DFT results

RPBE//rev-vdW-DF2 predicts that SiHCl3 adsorbed on the mixed cobalt/silicon-terminated (100) face of CoSi already covered with 4.3 PF3 species per square nanometer (1.17 nm² cell) (remark: the same calculation in rev-vdW-DF2 missed its lab check on clean surfaces; an adsorbed state may be short-lived) has an adsorption energy (negative if bound) of 0.38 eV. r²SCAN gives an In atom (with a share of the trapped electrons; neighbours O at 2.15, 2.15, 2.20, 2.28 and 2.33 Å; nearest metal In at 2.96 Å; 3.13 Å from the defect) at interstitial H (charge -1; as a hydroxyl; nearest metals Ga at 2.4 Å, In at 2.6 Å, In at 2.7 Å, In at 2.8 Å and In at 2.9 Å) in amorphous InGaO_x (In/Ga = 3/1) (remark: not checked against measurements; a learned potential made the glass; metals trap two of the electrons, and in HSE06 such forms are almost never as stable as charge +1; includes a lasting rearrangement of the glass; without the cell's charged background, about 0.2 eV higher per unit of positive charge; with the core hole its sign may differ) an initial-state In 1s binding-energy shift (relative to its element's mean in the defect-free film) of -0.07 eV and an initial-state In 1s binding-energy shift (relative to the same atom without the defect) of 0.72 eV. optB88-vdW//rev-vdW-DF2 gives MoBr4 adsorbed on Si-terminated Mo3Si(110) precovered with 8.9 Si per nm² (1.35 nm² cell) (remark: the same calculation in rev-vdW-DF2 missed its lab check on clean surfaces; an adsorbed state may be short-lived) an adsorption energy (negative if bound) of -2.40 eV. GGA-PBEsol predicts that perovskite CaTiO3 with 1 Na for Ca and 1 F for O in 8 formula units (lowest arrangement found, stress-free, space group Pm, pseudocubic axes a ≤ b ≤ c, single domain at 0 K and fixed strain) (remark: the same calculation in r2SCAN+rVV10 missed its lab check; the perovskite cell's tilts and polarity may come from its cation order; functionals disagree over twofold along one direction; the cell is polar, so this may be a frozen ferroelectric's response; r2SCAN+rVV10 overestimates undoped CaTiO3's permittivity) has a lowest principal static permittivity of 63.0, a middle principal static permittivity of 231 and a highest principal static permittivity of 337. RPBE//r2SCAN+rVV10 gives the reaction NiCl2(PMe3)* → NiCl2(PMe3)(g) at the added Ni atom (originally bonded to 3 Ni) on Ni(111) with an adatom (1.30 nm² cell) (remark: not checked against measurements; a state may be metastable; a structure isn't fully relaxed; another spin state is close in energy) a desorption energy of the etch product of 1.30 eV. HSE06 predicts that the La-Ga pair (La_Hf–Ga_Hf) in ordered Hf0.5Zr0.5O2 (Pc, no. 7) (polar orthorhombic phase, Hf and Zr in alternate (001) planes, charge -1, spin 1/2, about C1 symmetry, nucleus: La with 8 O at 2.31 to 2.93 Å, part of the defect, 4.48 Å from the atom with the most spin) (remark: this charge is never the stable one) has a net spin on the atom (in its Voronoi cell) of 0.017 electrons, a net s spin on the atom (in its PAW sphere) of 0.002 electrons, a net p spin on the atom (in its PAW sphere) of 0.009 electrons, a net d spin on the atom (in its PAW sphere) of 0.004 electrons and a net f spin on the atom (in its PAW sphere) of 0.003 electrons. r2SCAN with HSE06 band edges gives Pb incorporated on the Nb sublattice in ζ-Nb2O5 (remark: spin-orbit coupling matters here, and is left out; the host's gap is unsure; the carriers probably lie mostly on the host's atoms; this method missed its lab check) a transition level above valence band (+1/-1) of 1.23 eV and a transition level below conduction band (+1/-1) of 2.83 eV. r²SCAN gives wurtzite AlN alloyed with Sr and Zr at 12.5% and 12.5% of the cation sites, respectively (stress-free, one quasi-random Al36Sr6Zr6N48 cell) (remark: the same calculation in HSE06 missed its lab check) a calculated band gap (counting any defect levels) of 1.51 eV. HISS gives an O vacancy in amorphous In-W oxide (In:W = 5:1) (remark: a learned potential made the glass; leaves out levels buried in the valence band) a standard deviation over sites of the filled Kohn-Sham defect level (charge 0) of 0.47 eV. PBEsol on HSE06 geometries gives the Si-Mg pair (Si_Ga–Mg_Ga) in β-Ga2O3 (C2/m, no. 12) (charge +1, spin 1/2, on the Ga site with 4 O at a mean 1.84 Å and the Ga site with 6 O at a mean 2.00 Å, about C1 symmetry, nucleus: Mg with 6 O at 2.00 to 2.14 Å, part of the defect, 2.14 Å from the atom with the most spin) (remark: the isotropic part lacks core polarization) an isotropic ²⁵Mg hyperfine coupling a of 1.50 MHz and an axial ²⁵Mg hyperfine coupling b (A∥ = a + 2b) of -0.15 MHz. r²SCAN gives Ga on Mo's site in MoN (Pnma) (rich limits set by the pure elements or spontaneous vacancies, ignoring other compounds) (remark: not checked against measurements; the perfect host can distort, which makes this less sure) a solution energy (Mo-rich, Ga from bulk Ga) of 1.99 eV and a solution energy (N-rich, Ga from bulk Ga) of 0.96 eV. HSE06 (relaxed in HSE06) + transition-state theory with r2SCAN prefactors gives an O vacancy in amorphous Ga-Zn oxide (Ga:Zn = 5:1) (mean over samples) (remark: a learned potential made the glass; not checked against measurements) a log10 of the defect's diffusivity in cm²/s (charge +2, at 100 °C) of -23.7. r2SCAN+rVV10 gives a gain peak (mostly the O-H stretch of hydrogen-bonded OH bonded to In and Zn) in the infrared difference spectrum (after less before, reacting groups only, field normal to the surface, 20 cm-1 line width) of the step O-H* + O-AlMe2* → (O)2AlMe* + CH4 (earlier: AlMe3 monomer binds at O-H and loses Me as CH4) on amorphous InGaZnO4 with 6.9 OH/nm² (1.2 nm² cell) (remark: such values missed their lab check in r2SCAN+rVV10; one small patch, and a learned potential made the glass; noisy force constants; the product may have lower forms) a harmonic wavenumber of 3660 cm-1. GGA-PBEsol predicts that Bi_1 on monolayer WS2 (remark: the same calculation in r2SCAN+rVV10 missed its lab check on barriers; a closer site of lower spin may have been missed) has a hopping diffusion barrier in the easiest direction of 0.036 eV. rev-vdW-DF2 gives the band of the wag of NH2 bonded to Si (mixed with the bend of NH bonded to two Si; one mode per cell) at the reacting site after the step Ru(chd)(CO)3 → Ru(chd)(CO)2* + CO (chd = 1,3-cyclohexadiene) on β-Si3N4(0001) surface terminated with 6.0 NH2 and 6.0 NH per nm² (1.5 nm² cell) (remark: such values missed their lab check in r2SCAN+rVV10; the product may have lower forms; less sure, as it couples to atoms that were held) a harmonic wavenumber of 700 cm-1. PBE0-D3(BJ)/SMD//B3LYP-D4 gives the wet-etch step in which aqueous OH⁻ and N(CH3)4⁺ together break the Ge-Si bond of the SiGe model Ge(SiH3)2(OH)-SiH3 (3 further explicit waters, etchant at 1 mol/L, its parts already together, associative path) (remark: this method missed its lab check; ωB97M-V's barriers for Ge and SiGe are far above those from measured etch rates) a Gibbs energy barrier at 25 °C (largest rise from the reactants or any minimum reached first) of 85.5 kJ/mol and a log10 of the Eyring rate per bond in s⁻¹ (25 °C, 1 mol/L of preassociated etchant) of -2.2.